First-principles data

Compound & Symmetry & System & Theory & Remark & Result & observed \\
\hline
RbAgPdSe2 & P21/m & - & DD-r²SCANH with spin-orbit coupling & - & offset of the lowest direct gap above the band gap computed with DD-r²SCANH 0.67 eV & - \\
H3 Hf2 Mn3 Si1 & R3m & element: Si, hole: whole & r²SCAN, with a whole hole & may be 1 to 2 eV off in a magnet with no gap & Si K-edge E$_0$ (first inflection, FCH) 1839.5 eV; full-core-hole first-peak position in Si 1s XAS 1845.4 eV; position of the silicon K-edge absorption maximum in the full core-hole (FCH) approximation 1845.4 eV & - \\
Al3 B1 Sr1 & Amm2 & - & DFT-r2SCAN & - & total magnetic moment per atom 0.0 μ_B/atom & - \\
Co4 Ga1 Mn3 & I4/mmm & - & DFT-r2SCAN & - & maximum local magnetic moment 3.12 μB; saturation magnetization 1.55 T; abs(P(E$_F$)) 72 % & - \\
monoclinic strontium iron tungstate & - & - & r²SCAN+U & - & bulk modulus 143 GPa & - \\
rock-salt ZnO & Fm-3m & - & DFT-HSE06 & - & calculated bandgap 2.7 eV & ZnO (P63mc): band gap 3.44 eV (0 K) \\
Fe18 Li17 Mg1 S16 Se20 & I$\bar{4}$ & - & r²SCAN+rVV10 & - & maximum local magnetic moment 3.47 μB; saturation magnetization 0.01 T; abs(P(E$_F$)) 43 %; lowest energy among non-FM spin configurations, referenced to FM -433 meV per magnetic atom & - \\
Ba1 O1 Zn1 & Cmcm & - & PET-MAD, harmonic, on a structure that the potential relaxed and DFT didn't & - & MLIP-predicted lowest ω$_{opt}$(Γ) (< 0 if imaginary) 19 cm-1; maximum phonon frequency at Γ from a machine-learned interatomic potential (no NAC) 480 cm-1; lowest vibrational wavenumber among modes that double the unit cell (machine-learned force field, negative when imaginary) 10 cm-1; wavenumber of the largest imaginary mode from a machine-learned force field (written as negative, 0 if absent) 0 cm-1; maximum phonon frequency (machine-learning potential) 480 cm-1; first moment of the normalised phonon DOS from a machine-learned potential 149 cm-1 & - \\
Al4 La1 Rh1 Si2 & P4/mmm & - & DFT-r2SCAN & - & total magnetic moment per atom 0.0 μ_B/atom & - \\
Mg1 O6 Sn2 V1 & R$\bar{3}$ & - & r²SCAN+U & - & enthalpy of formation -2.2 eV atom⁻¹ & - \\
zinc iodide & I$\bar{4}$2d & - & DFT-r2SCAN & - & average volume per atom 39 A^3/atom & - \\
B9 Cl16 Co3 N9 Ni2 V3 & P3m1 & - & r²SCAN+rVV10 & the magnetic order is undecided & maximum local magnetic moment 2.62 μB; saturation magnetization 0.07 T; lowest energy among non-FM spin configurations, referenced to FM -19.2 meV per magnetic atom & - \\
As8 Mn1 Ru3 & P2/m & - & DFT-r2SCAN & - & total magnetic moment per atom 0.0 μ_B/atom & - \\
TaV2Mo2C3 & I4/mmm & - & DFT-PBEsol & - & total magnetic moment per atom 0.0 μ_B/atom & - \\
ReMnC & P63mc & double counting: fixed, bands: r2scan, kelvin: 600 & r²SCAN+DMFT at 600 K with a fixed double counting & - & proportion of states on the magnetic ions at the poorer edge of the DMFT band gap, defined as 0 if the gap is absent or set by a broad band 0.00 % & - \\
Ge1 S5 Sc2 & Pmm2 & - & r²SCAN+rVV10 & - & average volume per atom 21 A^3/atom & - \\